Calculated properties

LiLa2CuO2S2 (P-4m2), +1.6% biaxial strain in the (100) plane, other dimensions held by DFT-r2SCAN -> E_strain 4.943 meV/atom, mean biaxial stress (tension positive) 2.789 GPa
thortveitite (scandium disilicate) (No. 12), +0.5% strain applied along the [001] axis by MACE-MPA-0+D3(BJ) (machine-learned potential) -> E_strain 0.148 meV/atom, longitudinal stress in uniaxial tension (+) or compression (−) 0.815 GPa
ordered Cd₀.₄Hg₀.₆Te (No. 160), -1% isotropic strain within the (0001) plane by optB88-vdW -> E_strain 1.265 meV/atom, mean biaxial stress (tension positive) -0.607 GPa
zirconium triselenide (ZrSe₃) (No. 11), under biaxial strain of +3% in the (001) plane, other dimensions fixed by rVV10 -> E_strain 15.99 meV/atom, mean biaxial stress (tension positive) 3.205 GPa
CaAg₃Ga₂ intermetallic (No. 65), under biaxial strain of +2% in the (001) plane, other dimensions fixed by r²SCAN-L (remark: doubtful) -> E_strain 6.691 meV/atom
RbMg4P2As (P4/mmm), +1.2% uniaxial strain along [100] by DFT (LDA) -> E_strain 0.908 meV/atom, longitudinal stress in uniaxial tension (+) or compression (−) 1.043 GPa
InGaS₃ (indium gallium sulfide) (No. 36), -0.75% isotropic strain within the (010) plane by PET-OMat-S+D3(BJ) (machine-learned potential) -> E_strain 0.986 meV/atom, mean biaxial stress (tension positive) -0.961 GPa
wurtz-stannite ZnAg₂SiS₄, +1% isotropic strain within the (001) plane by DFT-r2SCAN -> E_strain 1.407 meV/atom, mean biaxial stress (tension positive) 1.077 GPa
BaSr₂CaO₄ (barium strontium calcium oxide) (No. 65), -0.8% isotropic strain within the (001) plane by MS2 -> E_strain 1.358 meV/atom, mean biaxial stress (tension positive) -1.455 GPa
aluminum nitride (AlN), under biaxial strain of -2.4% in the (112̄0) plane, other dimensions fixed by rMS-RPBEl -> E_strain 19.21 meV/atom, mean biaxial stress (tension positive) -12.13 GPa
HT-LCO, +2.4% strain applied along the [11̄00] axis by DFT-r2SCAN -> E_strain 4.993 meV/atom, longitudinal stress in uniaxial tension (+) or compression (−) 8.369 GPa
NaLiTeO4 (I-4), +2.4% uniaxial strain along [110] by DFT-r2SCAN -> E_strain 0.618 meV/atom, longitudinal stress in uniaxial tension (+) or compression (−) 0.529 GPa
alpha-PbO2-type GeO2 (Pbcn), +4.5% shear strain between [010] and [100] by DFT-PBEsol -> E_strain 9.473 meV/atom, shear stress 7.260 GPa
Sc2ZnGeN4 (I-4), +2.4% biaxial strain in the (110) plane by DFT-r2SCAN -> E_strain 11.32 meV/atom, mean biaxial stress (tension positive) 5.956 GPa
CdKSbCl₆ (No. 149), -1% isotropic strain within the (0001) plane by DFT-r2SCAN -> E_strain 0.643 meV/atom, mean biaxial stress (tension positive) -0.333 GPa
Zn₄Cd₂SeS₅ (No. 1), +3% uniaxial deformation along [001], cell otherwise fixed by PBEsol+D3 -> E_strain 7.307 meV/atom, longitudinal stress in uniaxial tension (+) or compression (−) 3.670 GPa
ordered AlP₀.₆₂₅Sb₀.₃₇₅ (No. 6), under biaxial strain of +2.25% in the (010) plane, other dimensions fixed by DFT-r2SCAN -> E_strain 12.86 meV/atom, mean biaxial stress (tension positive) 3.721 GPa
GaIn₄AsSb₄ (No. 44), +1.2% isotropic strain within the (001) plane by DFT-r2SCAN -> E_strain 1.919 meV/atom, mean biaxial stress (tension positive) 0.773 GPa
Rb2TiCl4Br2 (I4/mmm), +0.8% biaxial strain in the (001) plane by DFT-PBEsol -> E_strain 0.218 meV/atom, mean biaxial stress (tension positive) 0.149 GPa
zinc-blende ZnS (No. 216), +0.5% isotropic strain within the (111) plane by PBEsol+D3 -> E_strain 0.311 meV/atom, mean biaxial stress (tension positive) 0.843 GPa
gallium(III) selenide (Ga₂Se₃) (No. 109), under biaxial strain of +2.4% in the (001) plane, other dimensions fixed by DFT (LDA) -> E_strain 7.459 meV/atom, mean biaxial stress (tension positive) 1.749 GPa
YScAl₂N₄ (yttrium scandium aluminum nitride) (No. 160), under biaxial strain of -2.4% in the (101̄0) plane, other dimensions fixed by DFT-r2SCAN -> E_strain 22.63 meV/atom, mean biaxial stress (tension positive) -14.65 GPa
ZnHgSeS (No. 9), -2.4% strain applied along the [010] axis by DFT-r2SCAN -> E_strain 2.740 meV/atom, longitudinal stress in uniaxial tension (+) or compression (−) -1.504 GPa
LaLuAg2Cu2Zn6 (Imm2), -0.8% biaxial strain in the (010) plane by SevenNet-l3i5 (machine-learned potential) -> E_strain 0.848 meV/atom, mean biaxial stress (tension positive) -0.966 GPa